We ran HSEsol on monoclinic ordered In0.5Ga0.25Sc0.125Al0.125N (space group #5) (remark: doubtful: it includes the strain energy of another functional's geometry) and found that its ΔH_mix relative to In2GaAlN4 (I-4) and In2GaScN4 (I-4) is 10.34 meV atom⁻¹.